DFT results

At the DFT-r2SCAN level, Ba3SeO6 [No. 148] shows an effective mass of electrons of 0.64 m_0.

According to DFT-r2SCAN, Na5PaS5 [C2/m] has an effective mass of electrons of 23.00 m_0.

At the r2SCAN+rVV10 level, Tl(NO3)3·3H2O [No. 148] shows an effective mass of electrons of 1.30 m_0.

According to r2SCAN+U, MgMo2O2(PO4)2 [No. 2] has an effective mass of electrons of 1.70 m_0.

At the r2SCAN+rVV10 level, C16H18CdN12O2S2 [No. 2] shows an effective mass of electrons of 16.00 m_0.

According to DFT-r2SCAN, La(SeO3)F [P-1] has an effective mass of electrons of 2.10 m_0.

At the r2SCAN+rVV10 level, K2YbI4 [No. 139] shows an effective mass of electrons of 0.48 m_0.

At the DFT-r2SCAN level, RhP3O9 [No. 9] shows an effective mass of electrons of 8.50 m_0.

At the r2SCAN+rVV10 level, C6H8KNO4 [No. 15] shows an effective mass of electrons of 14.00 m_0.

At the DFT-r2SCAN level, half-Heusler yttrium palladium bismuthide [No. 216] shows an effective mass of electrons of 0.49 m_0.

According to r2SCAN+rVV10, Li3Ba2USe6 [No. 12] has an effective mass of electrons of 10.00 m_0.

At the r2SCAN+rVV10 level, C12H12BIN8Pb [No. 2] shows an effective mass of electrons of 4.10 m_0.

According to DFT-r2SCAN, alpha-boron [No. 166] has an effective mass of electrons of 0.76 m_0. In experiments on B (β-rhombohedral, R-3m), the electron mass is 4.5 m_e.

At the r2SCAN+U+rVV10 level, PbMnCl4 [No. 141] shows an effective mass of electrons of 1.10 m_0.

According to r2SCAN+rVV10, CaEuBr4 [No. 10] has an effective mass of electrons of 0.81 m_0.

At the DFT-r2SCAN level, SrCrN2 [P21/c] shows an effective mass of electrons of 1.50 m_0.

According to DFT-r2SCAN, Rb2BaOsO4 [No. 82] has an effective mass of electrons of 1.20 m_0.

At the r2SCAN+rVV10 level, CdHfBr6 [No. 163] shows an effective mass of electrons of 2.40 m_0.

At the r2SCAN+rVV10 level, Rb3Sc3ZrSe8 [No. 166] shows an effective mass of electrons of 0.84 m_0.

According to r2SCAN+rVV10, Rb2Pm2PaSe6 [No. 12] has an effective mass of electrons of 1.60 m_0.

According to DFT-r2SCAN, Ra4Cu2Sc2O9 [No. 69] has an effective mass of electrons of 7.40 m_0.

At the r2SCAN+rVV10 level, Li2SnBr6 [R-3] shows an effective mass of electrons of 2.30 m_0.

According to r2SCAN+rVV10, C15H14FNO2 [C2] has an effective mass of electrons of 4.30 m_0.

At the DFT-r2SCAN level, Mg31ZnO32 [No. 221] shows an effective mass of electrons of 0.38 m_0.